We ran DFT (LDA) on an orthorhombic Cs2Se(010) slab (Fdd2, no. 43) (19.2 Å slab) (remark: doubtful: it includes the strain energy of another functional's geometry) and found that its surface energy is 0.1 J/m2.

When a tetragonal Cd2Hg2Se5Zn(100) slab (I-4m2, no. 119) (8.5 Å slab) is calculated with DFT-HSE06, the ionization potential is 6.0 eV.